Simulation summary

* Al adatom on freestanding monolayer β-antimonene: rev-vdW-DF2 (remark: depends on the cell's size; its spin or shape changed in this method; not checked against measurements) binding energy of the free neutral atom to the sheet (positive if bound) 2.13 eV
* Mg adatom on free-standing monolayer 2H-MoTe2: DFT-HSE06 (remark: not checked against measurements) binding energy of the free neutral atom to the sheet (positive if bound) 0.14 eV
* Te adatom on free-standing monolayer 2H-WSe2: rev-vdW-DF2 (remark: not checked against measurements) binding energy of the free neutral atom to the sheet (positive if bound) 1.05 eV
* F adatom on freestanding monolayer 2H-WS2 under 2% biaxial tensile strain: rev-vdW-DF2 (remark: not checked against measurements) binding energy of the free neutral atom to the sheet (positive if bound) 1.69 eV
* Ti adatom on freestanding monolayer 2H-MoS2 under 2% biaxial tensile strain: DFT-HSE06 (remark: not checked against measurements) binding energy of the free neutral atom to the sheet (positive if bound) 2.49 eV
* an adatom of Au on free-standing monolayer MoSi2N4: r2SCAN+rVV10 (remark: not checked against measurements) binding energy of the free neutral atom to the sheet (positive if bound) 0.60 eV
* Cl adatom on a freestanding SnO monolayer: rev-vdW-DF2 (remark: not checked against measurements) binding energy of the free neutral atom to the sheet (positive if bound) 2.07 eV